DFT results

Q: What does HSE give for F incorporated on the O sublattice next to Sr incorporated on the Hf sublattice (FO–SrHf) in HfO2 in Pca21 (charge 0, spin 1/2, on the O site with 3 Hf at a mean 2.10 Å, about C1 symmetry, nucleus: O with 1 O at 2.07 Å, 2 Hf at 2.08 Å and 1 Sr at 2.33 Å, with the most spin) (remark: this charge is never the stable one; the electron may be partly the host's own)?
A: The site-projected net spin of p character (PAW sphere) is 0.510 electrons.